cesium uranium niobium oxide (CsUNbO6) [P21/c, monoclinic]
functional: DFT-r2SCAN
magnetization M: 0.0 μ_B/atom

lithium manganese rhodium oxide (Li11Mn2Rh7O20) [P-1, triclinic]
functional: r²SCAN+U
remark: the magnetic order is undecided
magnetization M: 0.0 μ_B/atom

lithium platinum cadmium germanide (Li4PtCdGe2) [R3m, rhombohedral]
functional: DFT-r2SCAN
magnetization M: 0.0 μ_B/atom

BaY2Mo2O3N4 [I4/mmm]
functional: r²SCAN+rVV10
magnetization M: 0.0 μ_B/atom

Zr4Rh intermetallic [I4/m, tetragonal]
functional: DFT-r2SCAN
magnetization M: 0.0 μ_B/atom

cesium thallium aluminum fluoride (Cs2TlAlF6) [Fm-3m, cubic]
functional: DFT-r2SCAN
magnetization M: 0.0 μ_B/atom

RhPtCu2Zn4 intermetallic [I4/mmm, tetragonal]
functional: DFT-r2SCAN
magnetization M: 0.0 μ_B/atom

barium manganese rhodium phosphide (BaMnRhP2) [P4/nmm, tetragonal]
functional: DFT-r2SCAN
magnetization M: 0.0 μ_B/atom